Ca3PBr2Cl (space group No. 123) by r2SCAN meta-GGA => V/N 28.1 Å³/atom
SrPt2SnAs (space group No. 11) by r2SCAN meta-GGA => V/N 21.4 Å³/atom
Ba4Zn (space group No. 87) by PET-OMAD-S (machine-learned potential) => V/N 46.9 Å³/atom
Rb2Cd2SSe2 (space group No. 12) by r2SCAN meta-GGA => V/N 31.6 Å³/atom